First-principles data

Q: What does PBEsol, with HSE06's band energies give for HgK₂O₂ (I4/mmm) (carriers: holes)?
A: The acoustic-phonon contribution to the hole resistivity, to the nearest 5% is 0.0 % and the hole DOS effective mass from the HSE06 band structure is 4.46 m_0.